Computed values

NiSiAsP$_2$ [Cm]; r2SCAN; mean interband ε2 from 800 to 2500 nm: 16
Ba$_2$PdPt$_4$Sb$_3$ [P-4m2]; r2SCAN; mean interband ε2 from 800 to 2500 nm: 21
Sc$_6$As$_3$TeSe$_2$ [C2/m]; r2SCAN; mean interband ε2 from 800 to 2500 nm: 4.7
Nd5Si3C [P63/mcm]; r2SCAN; mean interband ε2 from 800 to 2500 nm: 23
CaGaSi [P6$_3$/mmc]; r2SCAN; mean interband ε2 from 800 to 2500 nm: 11
NiGeAs4 [P21/c]; r2SCAN; mean interband ε2 from 800 to 2500 nm: 39
RhAgZn$_2$ [P4/mmm]; r2SCAN; mean interband ε2 from 800 to 2500 nm: 15
HfCu$_8$In$_3$ [R3m]; r2SCAN; mean interband ε2 from 800 to 2500 nm: 64
LaPdGe$_3$ [P2/m]; r2SCAN; mean interband ε2 from 800 to 2500 nm: 30
MgIr$_2$Zn$_3$Si$_2$ [P3m1]; r2SCAN; mean interband ε2 from 800 to 2500 nm: 9.2
LaNiN [P4$_2$/mmc]; r2SCAN; mean interband ε2 from 800 to 2500 nm: 18
La$_3$Cu$_2$Si$_4$ [C2/m]; r2SCAN; mean interband ε2 from 800 to 2500 nm: 21